Relaxed structures from a DFT study of CH3 adsorbed on Ru(0001) precovered with 11.8 O per nm²

They can include metastable forms and reference structures, such as a clean host or a free molecule. Learned potentials proposed many of the starting structures, and made any amorphous part.

A slab (CH3O12Ru64), relaxed in rev-vdW-DF2 with the first 32 atoms held:
80
Lattice="10.8425 0 0 -5.4212 9.3898 0 0 0 22.5" pbc="T T F"
Ru 0 1.565 6
Ru 2.711 1.565 6
Ru 5.421 1.565 6
Ru 8.132 1.565 6
Ru -1.355 3.912 6
Ru 1.355 3.912 6
Ru 4.066 3.912 6
Ru 6.777 3.912 6
Ru -2.711 6.26 6
Ru 0 6.26 6
Ru 2.711 6.26 6
Ru 5.421 6.26 6
Ru -4.066 8.607 6
Ru -1.355 8.607 6
Ru 1.355 8.607 6
Ru 4.066 8.607 6
Ru 1.355 0.783 8.138
Ru 4.066 0.783 8.138
Ru 6.777 0.783 8.138
Ru 9.487 0.783 8.138
Ru 0 3.13 8.138
Ru 2.711 3.13 8.138
Ru 5.421 3.13 8.138
Ru 8.132 3.13 8.138
Ru -1.355 5.477 8.138
Ru 1.355 5.477 8.138
Ru 4.066 5.477 8.138
Ru 6.777 5.477 8.138
Ru -2.711 7.825 8.138
Ru 0 7.825 8.138
Ru 2.711 7.825 8.138
Ru 5.421 7.825 8.138
Ru 8.138 1.568 10.233
Ru 0.001 6.253 10.233
Ru 2.708 6.256 10.246
Ru 4.068 8.612 10.246
Ru -0.009 1.563 10.275
Ru 2.706 1.567 10.251
Ru 5.41 1.573 10.271
Ru -1.362 3.916 10.277
Ru 1.352 3.921 10.275
Ru 4.059 3.92 10.264
Ru 6.772 3.919 10.27
Ru -2.719 6.261 10.27
Ru 5.418 6.262 10.292
Ru -4.075 8.609 10.264
Ru -1.368 8.614 10.271
Ru 1.351 8.61 10.32
Ru 1.314 0.822 12.413
Ru 6.777 0.758 12.421
Ru 9.491 0.804 12.393
Ru 0 3.13 12.385
Ru 2.656 3.146 12.412
Ru 8.175 3.136 12.409
Ru -1.34 5.437 12.408
Ru 1.338 5.463 12.394
Ru 0.021 7.837 12.421
Ru 2.68 7.842 12.406
Ru 4.083 0.772 12.48
Ru 5.417 3.131 12.506
Ru 4.033 5.468 12.479
Ru 6.803 5.462 12.478
Ru -2.714 7.828 12.506
Ru 5.413 7.858 12.479
O 8.18 1.575 13.643
O 0.015 6.214 13.643
O 5.462 1.52 13.69
O 2.626 1.614 13.653
O 3.968 3.901 13.691
O 6.858 3.896 13.681
O -2.656 6.197 13.681
O 2.632 6.275 13.659
O 5.417 6.262 13.667
O -1.296 8.594 13.69
O -4.105 8.698 13.691
O 4.013 8.667 13.659
C -0.02 3.141 14.529
H -0.905 2.596 14.883
H 0.893 2.651 14.894
H -0.053 4.181 14.883

A slab (CH3O12Ru64), relaxed in rev-vdW-DF2 with the first 32 atoms held:
80
Lattice="10.8425 0 0 -5.4212 9.3898 0 0 0 22.5" pbc="T T F"
Ru 0 1.565 6
Ru 2.711 1.565 6
Ru 5.421 1.565 6
Ru 8.132 1.565 6
Ru -1.355 3.912 6
Ru 1.355 3.912 6
Ru 4.066 3.912 6
Ru 6.777 3.912 6
Ru -2.711 6.26 6
Ru 0 6.26 6
Ru 2.711 6.26 6
Ru 5.421 6.26 6
Ru -4.066 8.607 6
Ru -1.355 8.607 6
Ru 1.355 8.607 6
Ru 4.066 8.607 6
Ru 1.355 0.783 8.138
Ru 4.066 0.783 8.138
Ru 6.777 0.783 8.138
Ru 9.487 0.783 8.138
Ru 0 3.13 8.138
Ru 2.711 3.13 8.138
Ru 5.421 3.13 8.138
Ru 8.132 3.13 8.138
Ru -1.355 5.477 8.138
Ru 1.355 5.477 8.138
Ru 4.066 5.477 8.138
Ru 6.777 5.477 8.138
Ru -2.711 7.825 8.138
Ru 0 7.825 8.138
Ru 2.711 7.825 8.138
Ru 5.421 7.825 8.138
Ru -0.009 1.586 10.24
Ru -1.339 3.906 10.249
Ru 2.705 1.571 10.306
Ru 5.414 1.586 10.256
Ru 8.124 1.571 10.306
Ru 1.335 3.91 10.252
Ru 4.081 3.903 10.254
Ru 6.757 3.908 10.256
Ru -2.725 6.285 10.257
Ru -0.006 6.266 10.308
Ru 2.708 6.284 10.256
Ru 5.416 6.307 10.349
Ru -4.064 8.605 10.252
Ru -1.37 8.602 10.255
Ru 1.364 8.599 10.252
Ru 4.063 8.61 10.25
Ru 1.372 0.779 12.405
Ru 4.047 0.794 12.422
Ru 6.793 0.791 12.42
Ru 9.466 0.782 12.409
Ru -0.004 3.13 12.449
Ru 2.705 3.096 12.423
Ru 8.139 3.096 12.422
Ru -1.329 5.478 12.414
Ru 1.327 5.484 12.417
Ru 4.06 5.472 12.408
Ru 6.779 5.472 12.414
Ru 0.001 7.798 12.421
Ru 5.419 3.135 12.457
Ru -2.717 7.833 12.469
Ru 2.712 7.834 12.465
Ru 5.425 7.716 12.724
O 0.002 1.55 13.633
O 5.422 1.558 13.651
O -1.36 3.906 13.659
O 1.36 3.905 13.653
O 4.046 3.902 13.657
O 6.795 3.901 13.656
O -2.674 6.239 13.651
O 2.68 6.242 13.651
O -1.335 8.61 13.65
O 1.338 8.611 13.655
O -3.983 8.715 13.719
O 3.985 8.71 13.712
C 5.431 6.734 14.72
H 5.358 5.644 14.76
H 6.374 7.076 15.157
H 4.563 7.196 15.201

A slab (CH3O12Ru64), relaxed in rev-vdW-DF2 with the first 32 atoms held:
80
Lattice="10.8425 0 0 -5.4212 9.3898 0 0 0 22.5" pbc="T T F"
Ru 0 1.565 6
Ru 2.711 1.565 6
Ru 5.421 1.565 6
Ru 8.132 1.565 6
Ru -1.355 3.912 6
Ru 1.355 3.912 6
Ru 4.066 3.912 6
Ru 6.777 3.912 6
Ru -2.711 6.26 6
Ru 0 6.26 6
Ru 2.711 6.26 6
Ru 5.421 6.26 6
Ru -4.066 8.607 6
Ru -1.355 8.607 6
Ru 1.355 8.607 6
Ru 4.066 8.607 6
Ru 1.355 0.783 8.138
Ru 4.066 0.783 8.138
Ru 6.777 0.783 8.138
Ru 9.487 0.783 8.138
Ru 0 3.13 8.138
Ru 2.711 3.13 8.138
Ru 5.421 3.13 8.138
Ru 8.132 3.13 8.138
Ru -1.355 5.477 8.138
Ru 1.355 5.477 8.138
Ru 4.066 5.477 8.138
Ru 6.777 5.477 8.138
Ru -2.711 7.825 8.138
Ru 0 7.825 8.138
Ru 2.711 7.825 8.138
Ru 5.421 7.825 8.138
Ru -2.719 6.281 10.24
Ru -4.05 8.601 10.249
Ru -0.014 1.59 10.257
Ru 2.705 1.571 10.308
Ru 5.419 1.589 10.256
Ru 8.127 1.612 10.349
Ru -1.354 3.91 10.252
Ru 1.341 3.907 10.255
Ru 4.074 3.904 10.252
Ru 6.773 3.915 10.25
Ru -0.005 6.266 10.306
Ru 2.703 6.281 10.256
Ru 5.414 6.266 10.306
Ru -1.375 8.604 10.252
Ru 1.37 8.598 10.254
Ru 4.046 8.603 10.256
Ru 1.381 0.783 12.415
Ru 4.038 0.788 12.417
Ru 6.771 0.777 12.409
Ru 9.489 0.777 12.414
Ru 2.712 3.103 12.421
Ru -1.339 5.474 12.405
Ru 1.336 5.489 12.422
Ru 4.082 5.486 12.42
Ru 6.755 5.477 12.409
Ru -2.715 7.825 12.449
Ru -0.006 7.791 12.423
Ru 5.428 7.791 12.422
Ru -0.006 3.138 12.469
Ru 5.423 3.139 12.465
Ru 2.708 7.829 12.457
Ru 8.135 3.021 12.724
O -2.709 6.245 13.633
O 0.036 1.545 13.652
O 5.39 1.547 13.651
O 1.376 3.915 13.65
O 4.048 3.916 13.655
O -1.273 4.02 13.718
O 6.696 4.015 13.713
O 2.711 6.253 13.65
O -4.071 8.601 13.659
O -1.351 8.6 13.653
O 1.336 8.598 13.658
O 4.085 8.595 13.655
C 8.137 2.038 14.72
H 8.106 0.946 14.759
H 9.06 2.415 15.169
H 7.246 2.466 15.188

A slab (CH3O12Ru64), relaxed in rev-vdW-DF2 with the first 32 atoms held:
80
Lattice="10.8425 0 0 -5.4212 9.3898 0 0 0 22.5" pbc="T T F"
Ru 0 1.565 6
Ru 2.711 1.565 6
Ru 5.421 1.565 6
Ru 8.132 1.565 6
Ru -1.355 3.912 6
Ru 1.355 3.912 6
Ru 4.066 3.912 6
Ru 6.777 3.912 6
Ru -2.711 6.26 6
Ru 0 6.26 6
Ru 2.711 6.26 6
Ru 5.421 6.26 6
Ru -4.066 8.607 6
Ru -1.355 8.607 6
Ru 1.355 8.607 6
Ru 4.066 8.607 6
Ru 1.355 0.783 8.138
Ru 4.066 0.783 8.138
Ru 6.777 0.783 8.138
Ru 9.487 0.783 8.138
Ru 0 3.13 8.138
Ru 2.711 3.13 8.138
Ru 5.421 3.13 8.138
Ru 8.132 3.13 8.138
Ru -1.355 5.477 8.138
Ru 1.355 5.477 8.138
Ru 4.066 5.477 8.138
Ru 6.777 5.477 8.138
Ru -2.711 7.825 8.138
Ru 0 7.825 8.138
Ru 2.711 7.825 8.138
Ru 5.421 7.825 8.138
Ru 2.71 1.558 10.243
Ru -1.367 8.613 10.244
Ru -0.018 1.554 10.254
Ru 5.412 1.569 10.291
Ru 8.138 1.552 10.261
Ru -1.356 3.918 10.28
Ru 1.348 3.916 10.286
Ru 4.071 3.922 10.257
Ru 6.761 3.93 10.263
Ru -2.731 6.262 10.253
Ru -0.004 6.26 10.289
Ru 2.717 6.273 10.274
Ru 5.425 6.251 10.264
Ru -4.069 8.612 10.308
Ru 1.362 8.611 10.258
Ru 4.053 8.622 10.264
Ru 1.361 0.78 12.4
Ru 2.712 3.138 12.4
Ru 8.136 3.134 12.39
Ru 0.001 3.226 12.411
Ru -1.281 5.44 12.412
Ru 1.256 5.421 12.416
Ru -2.713 7.839 12.401
Ru 0.005 7.823 12.403
Ru 5.446 7.844 12.419
Ru 4.026 0.762 12.474
Ru 6.782 0.778 12.489
Ru 9.498 0.791 12.456
Ru 5.415 3.142 12.494
Ru 4.056 5.458 12.469
Ru 6.785 5.492 12.458
Ru 2.689 7.832 12.471
O 0.035 1.633 13.608
O 2.612 6.207 13.616
O -2.639 6.265 13.61
O 2.64 1.578 13.67
O 5.401 1.555 13.672
O 8.182 1.628 13.675
O 3.995 3.911 13.701
O 6.855 3.931 13.673
O 5.451 6.32 13.675
O -1.381 8.544 13.671
O 1.317 8.553 13.698
O 4.13 8.611 13.676
C 0.013 4.692 14.28
H -0.004 3.666 14.688
H -0.887 5.198 14.676
H 0.883 5.197 14.733

A slab (CH3O12Ru64), relaxed in rev-vdW-DF2 with the first 32 atoms held:
80
Lattice="10.8425 0 0 -5.4212 9.3898 0 0 0 22.5" pbc="T T F"
Ru 0 1.565 6
Ru 2.711 1.565 6
Ru 5.421 1.565 6
Ru 8.132 1.565 6
Ru -1.355 3.912 6
Ru 1.355 3.912 6
Ru 4.066 3.912 6
Ru 6.777 3.912 6
Ru -2.711 6.26 6
Ru 0 6.26 6
Ru 2.711 6.26 6
Ru 5.421 6.26 6
Ru -4.066 8.607 6
Ru -1.355 8.607 6
Ru 1.355 8.607 6
Ru 4.066 8.607 6
Ru 1.355 0.783 8.138
Ru 4.066 0.783 8.138
Ru 6.777 0.783 8.138
Ru 9.487 0.783 8.138
Ru 0 3.13 8.138
Ru 2.711 3.13 8.138
Ru 5.421 3.13 8.138
Ru 8.132 3.13 8.138
Ru -1.355 5.477 8.138
Ru 1.355 5.477 8.138
Ru 4.066 5.477 8.138
Ru 6.777 5.477 8.138
Ru -2.711 7.825 8.138
Ru 0 7.825 8.138
Ru 2.711 7.825 8.138
Ru 5.421 7.825 8.138
Ru 8.119 1.572 10.247
Ru -2.715 6.261 10.245
Ru 2.715 6.255 10.245
Ru -4.066 8.601 10.246
Ru -0.033 1.569 10.277
Ru 2.716 1.57 10.261
Ru 5.413 1.568 10.278
Ru -1.373 3.913 10.268
Ru 1.366 3.921 10.264
Ru 4.064 3.911 10.265
Ru 6.772 3.913 10.262
Ru -0.001 6.26 10.293
Ru 5.418 6.251 10.285
Ru -1.354 8.615 10.26
Ru 1.35 8.626 10.265
Ru 4.061 8.629 10.275
Ru 1.349 0.776 12.308
Ru 5.425 7.864 12.337
Ru 0.003 3.109 12.41
Ru 4.105 5.512 12.416
Ru 6.751 5.518 12.41
Ru -2.758 7.818 12.398
Ru 2.75 7.811 12.379
Ru 9.613 0.702 12.474
Ru 4.048 0.767 12.483
Ru 6.81 0.769 12.472
Ru 2.698 3.112 12.482
Ru 8.166 3.106 12.472
Ru 5.419 3.152 12.473
Ru -1.363 5.479 12.507
Ru 1.378 5.48 12.504
Ru 0.004 7.823 12.491
O 2.584 1.48 13.675
O 8.244 1.506 13.655
O 5.435 1.569 13.681
O -1.317 3.853 13.683
O 1.325 3.85 13.68
O 4.086 3.977 13.678
O 6.775 3.969 13.656
O -2.83 6.324 13.687
O 0.009 6.267 13.703
O 2.845 6.331 13.685
O -1.438 8.586 13.668
O 1.448 8.591 13.665
H 5.385 8.035 14.318
C 4.924 9.088 14.275
H 0.233 0.332 14.797
H 4.002 8.983 14.863
